First-principles data

Within PBEsol on HSE06 geometries, N on Si's site in β-Si3N4 (P63/m) (charge -2, spin 1/2, about C1 symmetry) is found to have a total spin population on the N atoms of 0.91 electrons and a total spin population on the Si atoms of 0.09 electrons.